Simulation summary

the reaction Ru(CH2CHCHCH2)(PhEt)* + O* → Ru(CH2CHCHCH)(PhEt)* + OH* on Ru(0001) precovered with 7.5 O per nm² (1.59 nm² cell, PhEt: ethylbenzene) was studied in harmonic transition-state theory on rev-vdW-DF2 (remark: this method missed its lab check on clean surfaces' barriers; an adsorbate's ring lies on the surface, and has nearly left its metal; an adsorbed state may be short-lived; the barrier may be far too high, as the path may not begin at the reactant's lowest pose; may be too fast, as any rise to the separated fragments isn't counted), where its log10(kf/s⁻¹) at 200 °C, per site at unit coverages equals -5.7, its log10(kf/s⁻¹) at 300 °C, per site at unit coverages equals -2.4 and its log10(kf/s⁻¹) at 400 °C, per site at unit coverages equals -0.1.

Within LAK on r2SCAN geometries, an O atom (bonded to 1 In and 3 Ga; 3.34 Å from the defect) at an O vacancy (charge +2; the missing O was bonded to 3 In; nearest metals In at 1.8 Å, In at 2.1 Å, In at 2.5 Å, In at 3.3 Å and Ga at 3.3 Å) in amorphous In-Ga oxide (In:Ga = 2:1) (remark: such values missed their lab check; a learned potential made the glass; includes a lasting rearrangement of the glass) is found to have a NQCC C_Q for ¹⁷O of 2.40 MHz.

Within LAK on r2SCAN geometries, a Zn atom (bonded to 4 O; 2.95 Å from the defect) at interstitial H (charge -1; as H on metal; nearest metals Zn at 1.6 Å, Zn at 1.7 Å, Zn at 2.9 Å, Zn at 3.1 Å and Zn at 3.2 Å) in amorphous mixed oxide of indium, gallium and zinc in the atomic proportions 1:3:6 (remark: such values missed their lab check; a learned potential made the glass; usually not the lowest form at this charge; includes a lasting rearrangement of the glass) is found to have a ⁶⁷Zn quadrupolar coupling constant C_Q of 25.4 MHz.

Within r2SCAN+rVV10, the reaction NH3(g) → NH2* + H* (dissociative adsorption) at two neighbouring top atoms (bare C and bare C) on diamond (111) face with all other surface sites capped by H atoms (surface cell area 0.88 nm²) (remark: this method missed its lab check on barriers; a spin crossing wasn't calculated; its electronic state is in doubt) is found to have a surface reaction barrier from the adsorbed reactant, E_act of 0.55 eV and a reverse barrier of 3.47 eV.

Within DFT-PBEsol, Ti diffusion along the Σ3(112)[1-10] symmetric tilt GB in bcc Mo (remark: the same calculation in r2SCAN missed its lab check) is found to have a relative energy of substitutional Ti, referenced to the most stable Ti state there of 0.00 eV and an E(Ti_Mo + V_Mo pair) − E(most stable Ti state there) of 2.70 eV.

Within r2SCAN+rVV10, a single Re adatom on the clean (0001) surface of α-quartz SiO2, reconstructed into siloxane bridges (remark: this method missed its lab check on barriers; the search for paths was incomplete; the adatom is metastable, as it's lower once it enters or rearranges the surface) is found to have a minimum activation energy for surface diffusion by hopping of 0.036 eV.

One impact of a neutral 5 eV O atom on reconstructed β-Si3N4(0001) surface, free of adsorbates (incidence along the surface normal, lateral distance 1.78 Å to the N atom 0.8 Å below the top and 0.46 Å to the Si atom 1.9 Å below the top, slab temperature 0 K) was studied in r2SCAN molecular dynamics (remark: one trajectory, not a mean), where its O projectile depth at deepest penetration (from the topmost host atom, positive downward) equals 0.61 Å, its distance of closest approach between the projectile and any N atom equals 1.37 Å and its distance of closest approach between the projectile and any Si atom equals 1.33 Å.

A Cr interstitial (Cr_i) in ZB GaAs (q = +1, S = 5/2, without phonon–carrier scattering, n_def = 1×10²⁰ cm⁻³) was studied in r2SCAN + T-matrix and Boltzmann transport (remark: this method missed its lab check on dopants that give free carriers; the defect's scattering is probably a little low; leaves out scattering by the defect's spin or reorientation), where its relative reduction in κph (300 K) equals 41 % and its excess thermal resistivity at 300 K equals 16 m K/kW.

A pair made of a Ta-on-Hf substitution and a vacant O site (TaHf–VO) in Hf1 O4 Zr1 [Pc] (polar orthorhombic phase, Hf and Zr in alternate (001) planes, charge -2, spin 1/2, on the O site with 1 Hf and 2 Zr at a mean 2.11 Å, about C1 symmetry, nucleus: O with 2 Hf at 2.13 to 2.24 Å and 2 Zr at 2.16 to 2.24 Å, 5.15 Å from the atom with the most spin) was studied in DFT-HSE06, where its ¹⁷O HFC principal value Aii (lowest in magnitude) equals -6.33 MHz, its principal component of A(¹⁷O) with the second-largest magnitude equals -6.50 MHz, its principal component of A(¹⁷O) with the largest absolute value equals -10.2 MHz and its core-polarisation term of the isotropic ¹⁷O HFCC equals 0.83 MHz.

AlCl adsorbed on (110)-oriented, Al/Rh-terminated RhAl after prior adsorption of 5.9 Al(CH3) per nm² (1.01 nm² surface supercell) was studied in r2SCAN+rVV10//rev-vdW-DF2 (remark: the same calculation in rev-vdW-DF2 missed its lab check on clean surfaces), where its ΔE_ads (negative for stable adsorption) equals -2.84 eV and its change in adsorbate binding energy from the clean surface (positive = weakened, negative = strengthened) equals 0.72 eV.

Within rev-vdW-DF2, Mo(C6H6)2 on Si-terminated tetragonal MoSi2(112) with 6.1 preadsorbed Cl atoms per nm² (1.65 nm² surface supercell) (remark: this method missed its lab check on clean surfaces; the surface itself rearranges; includes a transfer of charge that depends on the cell, and is probably overstated; the search may have missed a lower arrangement of the layer; may include a further rebuilding of the surface) is found to have a ΔE_ads (negative for stable adsorption) of -1.35 eV and a change in adsorbate binding energy from the clean surface (positive = weakened, negative = strengthened) of -0.30 eV.

Within HSE06 on r2SCAN geometries, an O atom (bonded to 3 In and 1 Zn at 1.93 to 2.23 Å) in amorphous In-Zn oxide (In:Zn = 2:1) (defect-free, quenched sample 6) (remark: such values missed their lab check; a learned potential made the glass) is found to have a NQCC C_Q for ¹⁷O of 1.91 MHz.